{"formula": "amorphous In-Ga-Zn-O (In:Ga:Zn = 4:1:1)", "case": "In atom (bonded to 6 O; 3.77 Å from the defect) at an O vacancy (charge 0; the missing O was bonded to 3 In and 1 Ga; nearest metals Ga at 1.5 Å, In at 1.8 Å, In at 2.3 Å, In at 2.8 Å and In at 3.8 Å)", "xc": "DFT-r2SCAN", "remark": "such values missed their lab check, which had only other elements; a learned potential made the glass", "¹¹⁵In NMR quadrupolar coupling parameter C_Q [MHz]": 271, "quadrupolar asymmetry parameter ηQ": 0.17}
{"formula": "Si2N2O", "sg": "Cmc21", "case": "vacancy of N next to a vacancy of Si, charge 0, spin 1/2, about C1 symmetry, nucleus: Si with 1 O at 1.63 Å and 3 N at 1.72 to 1.73 Å, 1.72 Å from the atom with the most spin, mean of 2 alike", "xc": "DFT-HSE06", "remark": "the isotropic part lacks core polarization", "eigenvalue of A(²⁹Si) closest to zero [MHz]": 29.9, "intermediate-magnitude principal value of the ²⁹Si hyperfine tensor [MHz]": 31.6, "silicon-29 hyperfine interaction along the principal axis of strongest coupling [MHz]": 32.2}